Calculated properties

Within PBE0, a carbon–tantalum defect pair (CO–TaHf) in monoclinic HfO$_2$ is found to have a metastable transition level ε(+/2+) measured from the VBM of 3.09 eV, a metastable transition level ε(0/+) measured from the VBM of 3.01 eV and a metastable transition level ε(-/0) measured from the VBM of 3.01 eV.
A hafnium–silicon defect pair (HfAl–SiAl) in θ-Al$_2$O$_3$ was studied in DFT (r2SCAN), where its metastable transition level ε(+/2+) measured from the VBM equals 4.37 eV and its metastable transition level ε(0/+) measured from the VBM equals 3.72 eV.
Within DFT (r2SCAN), Cl on O's site next to Hf on Zr's site in monoclinic ZrO2 [P21/c] is found to have a metastable transition level ε(+/2+) measured from the VBM of -0.21 eV.
A gallium–yttrium defect pair (GaHf–YZr) in monoclinic HfZrO$_4$ [#7] (long-range-ordered alloy) was studied in hybrid DFT (HSE06) (remark: Ga_Hf–Y_Zr(-4) can rearrange into a lower defect; some electrons of Ga_Hf–Y_Zr(-4) may be the host's own; the host may rearrange around Ga_Hf–Y_Zr(-4)), where its metastable transition level ε(4-/3-) measured from the VBM equals 5.33 eV and its metastable transition level ε(4-/3-) measured down from the CBM equals 0.26 eV.